Computed values

## Zr4GaN2 (#194), (10-10) facet
DFT (PBEsol) results
surface energy: 1.8 J/m2

## TaPtTe5 (Cmcm)
r2SCAN+D4 results
net magnetic moment: 0.0 μB/atom